Simulation summary

With r²SCAN ΔSCF, we obtain for an O atom (neighbours In at 2.12 Å (which has 5 O), In at 2.19 Å (4 O), In at 2.33 Å (5 O), Zn at 2.37 Å (4 O); 2.43 Å from the defect) at an O vacancy (charge +2; the missing O was bonded to 3 In; nearest metals In at 2.3 Å, In at 2.5 Å, In at 2.8 Å, In at 3.2 Å and In at 3.2 Å) in amorphous In-Zn mixed oxide with a molar In-to-Zn ratio of 5:1 (remark: not checked against measurements; a learned potential made the glass; without the cell's charged background, about 0.2 eV higher per unit of positive charge) an O 1s XPS binding energy shift vs. the mean over O atoms in the defect-free film of 1.04 eV.
Calculations on an O atom (bonded to 1 In at 2.02 Å and 2 Hf at 2.11 to 2.12 Å; 2.4 Å from the defect's centre; 0.3 Å into the amorphous In3GaZn2O8 from the interface) at an O vacancy (charge 0; 0.7 Å into the amorphous In3GaZn2O8 from the interface) in a stack of all-amorphous HfO₂-on-In₃GaZn₂O₈ stack with HSE06 ΔSCF (remark: atoms' shifts narrowly missed their lab check; one small model of the interface) yield an O 1s core-level shift relative to the same atom in the defect-free structure of 0.16 eV.
With r²SCAN ΔSCF, we obtain for bromine on the oxygen site in baddeleyite-type HfO₂ (charge -1, on the O site with 3 Hf at 2.04 to 2.14 Å, atom: O with 3 Hf at 2.01 to 2.20 Å and 1 Br at 2.60 Å, 2.6 Å from the defect) (remark: such values missed their lab check) an O 1s binding energy shift with respect to the corresponding site in the pristine bulk of -0.62 eV, an O 1s XPS chemical shift vs. the mean of all oxygen sites in the defect-free crystal of -0.86 eV, an initial-state O 1s binding-energy shift with respect to the corresponding site in the pristine crystal of -0.39 eV and a final-state contribution to the O 1s core-level shift relative to the same site in the perfect crystal of -0.23 eV.
Calculations on an O atom (of a hydroxyl; neighbours Zn at 1.94 Å (which has 5 O), In at 2.05 Å (6 O), In at 2.52 Å (6 O); H at 1.004 Å; 1.0 Å from the defect) at interstitial H (charge -1; as a hydroxyl; nearest metals Ga at 2.3 Å, Zn at 2.5 Å, In at 2.6 Å, Ga at 3.1 Å and In at 3.1 Å) in amorphous phase of In-Ga-Zn-O with 2:3:1 cation stoichiometry with HSE06 ΔSCF on r²SCAN geometries (remark: a learned potential made the glass; metals trap two of the electrons, and in HSE06 such forms are almost never as stable as charge +1; includes a lasting rearrangement of the glass; without the cell's charged background, about 0.2 eV higher per unit of positive charge) yield an O 1s XPS binding energy shift vs. the mean over O atoms in the defect-free film of 1.09 eV.
With r²SCAN ΔSCF, we obtain for an O atom (neighbours Ga at 1.83 Å (which has 4 O), Ga at 1.94 Å (5 O), Ga at 1.95 Å (4 O); 2.88 Å from the defect) at interstitial H (charge -1; as H on metal; nearest metals Ga at 1.6 Å, Zn at 2.5 Å, Zn at 3.0 Å, Zn at 3.1 Å and Zn at 3.2 Å) in amorphous Ga-Zn mixed oxide with a molar Ga-to-Zn ratio of 2:1 (remark: not checked against measurements; a learned potential made the glass; usually not the lowest form at this charge; without the cell's charged background, about 0.2 eV higher per unit of positive charge) an O 1s XPS binding energy shift vs. the mean over O atoms in the defect-free film of -0.48 eV.
Calculations on a pair made of carbon on the oxygen site and magnesium on the aluminum site in alpha-Al₂O₃ in R3̄c (charge +1, atom: O with 1 C at 1.59 Å, 2 Al at 1.87 to 1.98 Å and 1 Mg at 2.04 Å, 1.6 Å from the defect) with PBEsol ΔSCF on r²SCAN geometries (remark: such values missed their lab check) yield an O 1s binding energy shift with respect to the pristine bulk of 1.51 eV.
Calculations on an O atom (bonded to 1 H at 0.99 Å, 1 Zn at 1.97 Å and 1 In at 2.16 Å; bonded to the added H; 6.3 Å into the amorphous InGaZn4O7 from the interface) at N on O's site with added H (charge +3; spin moment 1 μB; 5.8 Å into the amorphous InGaZn4O7 from the interface) in a stack of all-amorphous Al₂O₃-on-InGaZn₄O₇ stack with HSE06 ΔSCF (remark: atoms' shifts narrowly missed their lab check; one small model of the interface; the mean of any spin-split line; includes a wider rearrangement of the stack; atoms move off their sites) yield a ΔBE(O 1s) vs. the interior mean of defect-free amorphous InGaZn₄O₇ of 1.85 eV.
With r²SCAN ΔSCF, we obtain for an O atom (bonded to 3 Zr at 2.09 to 2.11 Å; 2.8 Å from the defect's centre; 4.7 Å into the monoclinic ZrO2(010) from the electrode's outer plane) at interstitial O (4.3 Å into the monoclinic ZrO2(010) from the electrode's outer plane) in a stack of m-ZrO₂(010) with TiN(001) top and bottom electrodes and 5.5 additional O atoms per nm² (remark: atoms' shifts narrowly missed their lab check; one small model of the interface; includes a wider rearrangement of the stack) an O 1s core-level shift relative to the same atom in the defect-free structure of -0.39 eV.
With PBEsol ΔSCF on r²SCAN+rVV10 geometries, we obtain for an O atom (bonded to Mo, and to Ir of the surface) of intact adsorbed MoOCl4 on Ir(111)-(2×2)-O (θ = 1/4, fcc sites) (at a coverage of 0.98/nm²) (remark: not checked against measurements; at best metastable, as a reacted form is lower) a BE(O 1s) + Φ(adsorbate-free surface) − BE(O 1s, O bonded to Mo in MoOCl₄ gas) of -2.89 eV.
With HSE06 ΔSCF on r²SCAN+rVV10 geometries, we obtain for a surface O atom (bonded to 2 La, and to Zr of the adsorbate; 0.2 Å below the adsorbate-free surface's top heavy atom) beside the adsorbed product of the step O-Zr(NMe2)3* + H2O → O-Zr(NMe2)2(OH)* + HNMe2 (earlier: Zr(NMe2)4 binds at O-H and loses NMe2 as HNMe2) on hydroxylated (0001) slab of hexagonal La₂O₃ (OH coverage: 10.0 nm⁻²) (at a coverage of 0.83/nm²) (remark: its lab check passed, but had no case like this; one of several forms of this termination; the surface is metastable, as it has a lower form; the substrate's O line converged slowly; the product may have lower forms; a little less sure, as it converged slowly) a ΔEB(O 1s) relative to the substrate line of 0.35 eV.
Calculations on an O atom (of a hydroxyl; neighbours Ga at 1.88 Å (which has 4 O), Ga at 1.94 Å (5 O); H at 0.976 Å; 0.98 Å from the defect) at interstitial H (charge +1; as a hydroxyl; nearest metals Ga at 2.5 Å, Ga at 2.5 Å, Ga at 2.8 Å, Ga at 2.9 Å and Ga at 3.2 Å) in amorphous Ga₂O₃ (a-Ga₂O₃) with r²SCAN ΔSCF (remark: a learned potential made the glass; includes a lasting rearrangement of the glass; without the cell's charged background, about 0.2 eV higher per unit of positive charge) yield an O 1s XPS binding energy shift vs. the mean over O atoms in the defect-free film of 1.68 eV.
Calculations on an O atom (neighbours Zn at 1.92 Å (which has 4 O), Zn at 2.00 Å (4 O), Zn at 2.16 Å (4 O), In at 2.16 Å (5 O); 2.33 Å from the defect) at an O vacancy holding one H (charge +1; as H on metal; the missing O was bonded to 3 In and 1 Zn; nearest metals In at 2.0 Å, Zn at 2.3 Å, In at 2.4 Å, In at 2.5 Å and Zn at 2.8 Å) in amorphous phase of In-Ga-Zn-O with 2:1:3 cation stoichiometry with HSE06 ΔSCF on r²SCAN geometries (remark: not checked against measurements; a learned potential made the glass; without the cell's charged background, about 0.2 eV higher per unit of positive charge) yield an O 1s XPS binding energy shift vs. the mean over O atoms in the defect-free film of -0.36 eV.
Calculations on an O atom (bonded to 3 W at 2.06 to 2.35 Å and 1 Hf at 2.06 Å; 2.6 Å from the defect's centre; 1.4 Å outside the electrode's outer plane) at interstitial O (1.3 Å outside the electrode's outer plane) in a stack of amorphous HfO2 between W(110) electrodes with 6.2 more O per nm² with PBEsol ΔSCF on r²SCAN geometries (remark: atoms' shifts narrowly missed their lab check; one small model of the interface; the stack has a lower, rebuilt form; includes a wider rearrangement of the stack) yield an O 1s core-level shift relative to the same atom in the defect-free structure of 0.55 eV, an initial-state O 1s binding energy shift relative to the same atom in the defect-free structure of 0.46 eV and a screening part of the defect-induced O 1s core-level shift (same atom, with vs. without the defect) of 0.09 eV.
With LAK ΔSCF on r²SCAN geometries, we obtain for an O atom (of a hydroxyl; neighbours Zn at 2.01 Å (which has 4 O), Zn at 2.04 Å (4 O), Zn at 2.05 Å (4 O); H at 0.969 Å; 0.97 Å from the defect) at interstitial H (charge +1; as a hydroxyl; nearest metals Zn at 2.4 Å, Zn at 2.5 Å, Zn at 2.6 Å, Zn at 3.2 Å and Zn at 3.2 Å) in amorphous Ga-Zn mixed oxide with a molar Ga-to-Zn ratio of 1:2 (remark: a learned potential made the glass; without the cell's charged background, about 0.2 eV higher per unit of positive charge) an O 1s XPS binding energy shift vs. the mean over O atoms in the defect-free film of 1.89 eV.
With PBEsol ΔSCF on HSE06 geometries, we obtain for an O atom (bonded to 1 Si at 1.60 Å and 1 Ga at 1.84 Å with an angle of 130°; 5.0 Å from the defect's centre; 0.9 Å into the amorphous SiO2 from the interface) at an N vacancy (charge +1; 3.4 Å into the GaN from the interface) in a stack of SiO₂ on (11̄00) GaN (remark: atoms' shifts narrowly missed their lab check; one small model of the interface) an O 1s core-level shift relative to the same atom in the defect-free structure of 0.53 eV, an initial-state O 1s binding energy shift relative to the same atom in the defect-free structure of 0.66 eV and a screening part of the defect-induced O 1s core-level shift (same atom, with vs. without the defect) of -0.13 eV.
With r²SCAN ΔSCF, we obtain for an O atom (neighbours Ga at 1.80 Å (which has 4 O), In at 2.09 Å (5 O), In at 2.17 Å (6 O); 2.52 Å from the defect) at an O vacancy holding one H (charge -1; as H on metal; the missing O was bonded to 1 In and 3 Ga; nearest metals Ga at 1.4 Å, Ga at 2.0 Å, Ga at 2.3 Å, In at 3.1 Å and Ga at 3.3 Å) in amorphous In-Ga mixed oxide with a molar In-to-Ga ratio of 1:2 (remark: not checked against measurements; a learned potential made the glass; metals trap two of the electrons, and in HSE06 such forms are almost never as stable as charge +1; without the cell's charged background, about 0.2 eV higher per unit of positive charge) an O 1s XPS binding energy shift vs. the mean over O atoms in the defect-free film of -0.95 eV.
Calculations on an O atom (bonded to 3 Ga at 1.89 to 1.93 Å; 2.5 Å from the defect's centre; 6.1 Å into the β-Ga2O3 from the other interface) at an O vacancy (charge +2; 6.0 Å into the β-Ga2O3 from the interface) in a stack of amorphous Al2O3 on β-Ga2O3(-201) with r²SCAN ΔSCF on HSE06 geometries (remark: atoms' shifts narrowly missed their lab check; one small model of the interface; the glass has partly ordered) yield an O 1s XPS binding-energy shift relative to the mean peak position in defect-free β-Ga₂O₃ of 0.83 eV.
Calculations on an O atom (neighbours Zn at 2.06 Å (which has 5 O), In at 2.10 Å (5 O), In at 2.17 Å (6 O), In at 2.19 Å (6 O)) in amorphous phase of In-Ga-Zn-O with 10:1:1 cation stoichiometry (sample 5, generated by quenching, no defect introduced) with HSE06 ΔSCF on r²SCAN geometries (remark: not checked against measurements; a learned potential made the glass) yield an O 1s XPS binding energy shift vs. the mean over O atoms in the defect-free film of -0.09 eV.
Calculations on an O atom (in C9H21O3Ti; bonded to C and Ti) of the adsorbed product of the step Ti(OiPr)4 → Ti(OiPr)3* + OiPr* on bare (101) surface of anatase TiO₂ (at a coverage of 0.86/nm²) with HSE06 ΔSCF on r²SCAN+rVV10 geometries (remark: not checked against measurements; the product may have lower forms) yield a ΔEB O 1s vs. gas-phase Ti(OiPr)4 O bonded to C and Ti of 0.92 eV.
Calculations on an O atom (of a hydroxyl; neighbours Zn at 2.03 Å (which has 4 O), Zn at 2.04 Å (4 O), In at 2.42 Å (6 O); H at 1.001 Å; 1.0 Å from the defect) at interstitial H (charge -1; as a hydroxyl; nearest metals Zn at 2.4 Å, Zn at 2.4 Å, In at 2.6 Å, Zn at 2.7 Å and In at 2.9 Å) in amorphous In-Zn mixed oxide with a molar In-to-Zn ratio of 1:5 with r²SCAN ΔSCF (remark: a learned potential made the glass; it may ionize in a larger cell; metals trap two of the electrons, and in HSE06 such forms are almost never as stable as charge +1; without the cell's charged background, about 0.2 eV higher per unit of positive charge) yield an O 1s XPS binding energy shift vs. the mean over O atoms in the defect-free film of 1.01 eV.
With HSE06 ΔSCF, we obtain for an O atom (bonded to 2 Si at 1.61 Å with an angle of 140°; 3.6 Å from the defect's centre; 3.0 Å into the amorphous SiO2 from the interface) at a Si dangling bond (backed by three Si, a centre of the Pb family) with added SH (charge 0; 0.3 Å into the amorphous SiO2 from the interface) in a stack of atomistic model 3 of SiO₂ on the (001) surface of silicon (remark: atoms' shifts narrowly missed their lab check; one small model of the interface) an O 1s core-level shift relative to the same atom in the defect-free structure of -0.18 eV.
With PBEsol ΔSCF on HSE06 geometries, we obtain for an O atom (bonded to 3 Al at 1.77 to 1.88 Å; 2.3 Å from the defect's centre; 3.7 Å into the amorphous Al2O3 from the interface) at interstitial H (charge -1; 2.2 Å into the amorphous Al2O3 from the interface) in a stack of amorphous Al2O3 on amorphous SiO2 (remark: atoms' shifts narrowly missed their lab check; one small model of the interface; includes a wider rearrangement of the stack) a ΔBE(O 1s) vs. the interior mean of defect-free amorphous Al₂O₃ of -0.27 eV and a final-state term in ΔEB(O 1s), taking the interior mean of the defect-free amorphous Al₂O₃ as zero of -0.03 eV.
Calculations on an O atom (bonded to 1 Si at 1.61 Å and 1 Hf at 2.00 Å with an angle of 130°; 4.9 Å from the defect's centre; 0.8 Å into the amorphous SiO2 from the interface) at an O vacancy with added 2 H (charge +2; 0.1 Å into the monoclinic HfO2 from the interface) in a stack of monoclinic HfO2(001) on amorphous SiO2 with HSE06 ΔSCF (remark: atoms' shifts narrowly missed their lab check; one small model of the interface; includes this model's interface dipole) yield an O 1s core-electron binding energy (CEBE) minus its mean inside the monoclinic HfO₂ without the defect of 0.62 eV.
With PBEsol ΔSCF on HSE06 geometries, we obtain for an O atom (bonded to 2 Si at 1.60 to 1.61 Å with an angle of 155°; 5.3 Å from the defect's centre; 6.1 Å into the amorphous SiO2 from the other interface) at an O vacancy (charge +1; spin moment 1 μB; 4.6 Å into the amorphous SiO2 from the interface) in a stack of 4H-SiC(11̄00)/SiO₂ interface structure (remark: atoms' shifts narrowly missed their lab check; one small model of the interface; the mean of any spin-split line; atoms move off their sites) a ΔBE(O 1s) vs. the interior mean of defect-free amorphous SiO₂ of 0.16 eV.
Calculations on an O atom (bonded to 1 Ga at 1.85 Å and 2 In at 2.12 to 2.20 Å; 4.6 Å from the defect's centre; 4.6 Å into the amorphous InGaZnO4 from the interface) at an O vacancy (charge 0; 0.9 Å into the amorphous InGaZnO4 from the interface) in a stack of all-amorphous HfO₂-on-InGaZnO₄ stack with HSE06 ΔSCF (remark: atoms' shifts narrowly missed their lab check; one small model of the interface) yield an O 1s core-level shift relative to the same atom in the defect-free structure of 0.13 eV.
Calculations on an O atom (neighbours Ga at 2.08 Å (which has 4 O), In at 2.09 Å (5 O), In at 2.19 Å (6 O), In at 2.31 Å (6 O); 2.68 Å from the defect) at an O vacancy holding one H (charge +1; as H on metal; the missing O was bonded to 2 In and 1 Ga; nearest metals Ga at 1.8 Å, In at 2.1 Å, In at 2.6 Å, In at 3.2 Å and In at 3.7 Å) in amorphous phase of In-Ga-Zn-O with 3:1:1 cation stoichiometry with r²SCAN ΔSCF (remark: not checked against measurements; a learned potential made the glass; without the cell's charged background, about 0.2 eV higher per unit of positive charge) yield an O 1s XPS binding energy shift vs. the mean over O atoms in the defect-free film of 0.22 eV.
With HSE06 ΔSCF on r²SCAN geometries, we obtain for the O atom (of those within 4 Å) whose 1s level changes most at an O vacancy (charge +2) in amorphous In-Ga mixed oxide with a molar In-to-Ga ratio of 1:5 (remark: not checked against measurements; a learned potential made the glass; without the cell's charged background, about 0.2 eV higher per unit of positive charge; some sites aren't minima in HSE06; most sites include a lasting rearrangement of the glass) an O 1s core-level shift (CLS) averaged over 38 sites and referenced to the mean O binding energy in the defect-free film of 0.43 eV, an O 1s binding energy minus its mean over O atoms in the defect-free film, lowest of 38 sites of -1.12 eV, an Eb(O 1s, highest of 38 sites) − Eb(O 1s, defect-free film mean) of 1.36 eV, an average O 1s binding energy shift of the 4 O atoms coordinated by 2 Ga, with respect to the O average in the defect-free film of -0.89 eV, an average O 1s binding energy shift of the 20 O atoms coordinated by 3 Ga, with respect to the O average in the defect-free film of 0.79 eV and a ΔBE(O 1s) vs. the defect-free film's O mean, avg. of the 4 sites bonded to 2 In + 2 Ga of 0.71 eV.
Calculations on an O atom (neighbours Ga at 1.83 Å (which has 4 O), Ga at 1.88 Å (4 O), Ga at 1.99 Å (6 O); 2.36 Å from the defect) at interstitial H (charge -1; as H on metal; nearest metals Zn at 1.6 Å, Ga at 1.7 Å, Ga at 3.0 Å, Ga at 3.1 Å and Ga at 3.6 Å) in amorphous Ga-Zn oxide (Ga:Zn = 5:1) with LAK ΔSCF on r²SCAN geometries (remark: not checked against measurements; a learned potential made the glass; usually not the lowest form at this charge; without the cell's charged background, about 0.2 eV higher per unit of positive charge) yield an O 1s XPS binding energy shift vs. the mean over O atoms in the defect-free film of -0.44 eV.
Calculations on an O atom (neighbours Ga at 1.78 Å (which has 4 O), Ga at 1.79 Å (4 O); 2.94 Å from the defect) at interstitial H (charge -1; as H on metal; nearest metals Ga at 1.5 Å, Ga at 2.7 Å, Ga at 2.8 Å, Ga at 3.2 Å and Zn at 3.3 Å) in amorphous InGaZnO4 of low density (5.53 g/cm³) with LAK ΔSCF on r²SCAN geometries (remark: not checked against measurements; a learned potential made the glass; usually not the lowest form at this charge; includes a lasting rearrangement of the glass; without the cell's charged background, about 0.2 eV higher per unit of positive charge) yield an O 1s XPS binding energy shift vs. the mean over O atoms in the defect-free film of -0.84 eV.
Calculations on an O atom (bonded to W, and to Ti of the surface) of intact adsorbed WOCl4 on clean (100)-oriented TiN surface (at a coverage of 0.86/nm²) with PBEsol ΔSCF on r²SCAN+rVV10 geometries (remark: not checked against measurements) yield a BE(O 1s) + Φ(adsorbate-free surface) − BE(O 1s, O bonded to W in WOCl₄ gas) of -5.64 eV.
With LAK ΔSCF on r²SCAN geometries, we obtain for an O atom (of a hydroxyl; neighbours Ga at 1.90 Å (which has 4 O), Zn at 2.00 Å (5 O); H at 1.000 Å; 1.0 Å from the defect) at interstitial H (charge +1; as a hydroxyl; nearest metals Ga at 2.2 Å, Ga at 2.4 Å, Zn at 2.5 Å, In at 3.0 Å and In at 3.0 Å) in amorphous phase of In-Ga-Zn-O with 3:2:1 cation stoichiometry (remark: a learned potential made the glass; without the cell's charged background, about 0.2 eV higher per unit of positive charge) an O 1s XPS binding energy shift vs. the mean over O atoms in the defect-free film of 1.56 eV.
Calculations on an O atom (neighbours Ga at 1.84 Å (which has 4 O), Zn at 2.01 Å (4 O), Zn at 2.07 Å (4 O), In at 2.21 Å (6 O)) in amorphous phase of In-Ga-Zn-O with 2:1:2 cation stoichiometry (sample 6, generated by quenching, no defect introduced) with LAK ΔSCF on r²SCAN geometries (remark: not checked against measurements; a learned potential made the glass) yield an O 1s XPS binding energy shift vs. the mean over O atoms in the defect-free film of 0.54 eV.